{"compound": "wurtzite zinc oxide", "system": "Se(O) defect, charge +1, spin 1/2, about C1 symmetry, nucleus: O with 4 Zn at 1.95 to 1.99 Å, 3.29 Å from the atom with the most spin", "method": "r²SCAN on HSE06 geometries", "quadrupole coupling eQVzz/h of ¹⁷O [MHz]": -0.84, "net spin on the atom (in its Voronoi cell) [electrons]": 0.039}
{"compound": "sapphire (alumina)", "system": "(Ge(Al) + Hᵢ) complex, charge +1, spin 1/2, about C1 symmetry, nucleus: O with 3 Al at 1.85 to 1.96 Å and 1 Ge at 2.14 Å, 2.14 Å from the atom with the most spin", "method": "r²SCAN on HSE06 geometries", "remark": "this charge is never the stable one", "quadrupole coupling eQVzz/h of ¹⁷O [MHz]": 2.23, "net spin on the atom (in its Voronoi cell) [electrons]": 0.085}
{"compound": "monoclinic HfO2", "space_group": "P21/c", "system": "interstitial Ru, charge +2, spin 1, about Ci symmetry, nucleus: O with 4 Hf at 2.18 to 2.29 Å, 2.64 Å from the atom with the most spin, mean of 2 alike", "method": "DD-PBE0 on HSE06 geometries", "remark": "the ground state is unsure; the sign means little, as η is near 1", "quadrupole coupling eQVzz/h of ¹⁷O [MHz]": 1.34}
{"compound": "bixbyite indium oxide", "space_group": "#206", "system": "V(In) defect, charge +1, spin 1, on the In site with 6 O at a mean 2.19 Å, about C1 symmetry, nucleus: O with 1 O at 1.31 Å and 1 In at 2.47 Å, 3.66 Å from the atom with the most spin, mean of 2 alike", "method": "r²SCAN on HSE06 geometries", "remark": "a lower, rearranged state exists; the state is in doubt; the sign means little, as η is near 1", "quadrupole coupling eQVzz/h of ¹⁷O [MHz]": -14.1}
{"compound": "alpha-quartz silica", "space_group": "#154", "system": "Ge(Si) defect, charge -1, spin 1/2, about C1 symmetry, nucleus: O with 1 Si at 1.59 Å and 1 Ge at 1.80 Å, 1.8 Å from the atom with the most spin", "method": "r²SCAN on HSE06 geometries", "remark": "a lower, rearranged state exists", "quadrupole coupling eQVzz/h of ¹⁷O [MHz]": -5.55, "net spin on the atom (in its Voronoi cell) [electrons]": 0.029}
{"compound": "IGZO", "space_group": "#10", "system": "(Al(Ga) + Fᵢ) complex, Ga and Zn ordered in rows, charge 0, spin 1/2, about C1 symmetry, nucleus: O with 1 Ga at 1.87 Å and 2 Zn at 1.99 to 2.01 Å, 2.34 Å from the atom with the most spin", "method": "r²SCAN on HSE06 geometries", "quadrupole coupling eQVzz/h of ¹⁷O [MHz]": 3.68, "net spin on the atom (in its Voronoi cell) [electrons]": 0.236}
{"compound": "B1 magnesium oxide", "system": "V(Mg) defect, charge +2, spin 2, about D4h symmetry, nucleus: O with 6 Mg at 2.08 to 2.14 Å, 2.94 Å from the atom with the most spin, mean of 8 alike", "method": "r²SCAN on HSE06 geometries", "remark": "HSE06, which gave the structure, may spread the hole too far", "quadrupole coupling eQVzz/h of ¹⁷O [MHz]": -0.71, "net spin on the atom (in its Voronoi cell) [electrons]": 0.038}
{"compound": "monoclinic zirconia", "system": "V(O) defect, charge +1, spin 1/2, on the O site with 3 Zr at a mean 2.09 Å, about C1 symmetry, nucleus: O with 3 Zr at 2.04 to 2.19 Å, 3.78 Å from the atom with the most spin", "method": "r²SCAN on HSE06 geometries", "quadrupole coupling eQVzz/h of ¹⁷O [MHz]": 0.85, "net spin on the atom (in its Voronoi cell) [electrons]": 0.032}
{"compound": "anatase titanium dioxide", "space_group": "#141", "system": "Sn(Ti) defect, charge +1, spin 1/2, about C2v symmetry, nucleus: O with 2 Ti at 2.13 Å and 1 Sn at 2.19 Å, with the most spin", "method": "r²SCAN on HSE06 geometries", "quadrupole coupling eQVzz/h of ¹⁷O [MHz]": -11.8, "net spin on the atom (in its Voronoi cell) [electrons]": 0.791}
{"compound": "A-lanthanum oxide", "system": "(V(O) + Hᵢ) complex, charge -2, spin 3/2, on the O site with 4 La at a mean 2.39 Å, about C3v symmetry, nucleus: O with 4 La at 2.34 to 2.44 Å, 4.62 Å from the atom with the most spin, mean of 3 alike", "method": "r²SCAN on HSE06 geometries", "remark": "the ground state is unsure", "quadrupole coupling eQVzz/h of ¹⁷O [MHz]": -0.59, "net spin on the atom (in its Voronoi cell) [electrons]": 0.029}
{"compound": "ordered Hf₀.₅Zr₀.₅O₂", "space_group": "#7", "system": "La(Hf) defect, polar orthorhombic phase, Hf and Zr in alternate (001) planes, charge +2, spin 3/2, about C1 symmetry, nucleus: O with 2 Zr at 2.09 to 2.34 Å, 1 Hf at 2.20 Å and 1 O at 2.25 Å, 2.78 Å from the atom with the most spin", "method": "r²SCAN on HSE06 geometries", "remark": "a lower, rearranged state exists; the defect's images may have set the spin's place", "quadrupole coupling eQVzz/h of ¹⁷O [MHz]": -7.81, "net spin on the atom (in its Voronoi cell) [electrons]": 0.489}
{"compound": "tetragonal strontium titanate", "system": "(V(Sr) + Hᵢ) complex, charge 0, spin 1/2, about C1 symmetry, nucleus: O with 2 Ti at 1.88 to 1.98 Å and 3 Sr at 2.61 to 2.78 Å, 2.77 Å from the atom with the most spin", "method": "DD-PBE0 on HSE06 geometries", "remark": "this charge is never the stable one; some of the distortion may be the host's own; the sign means little, as η is near 1", "quadrupole coupling eQVzz/h of ¹⁷O [MHz]": -1.13}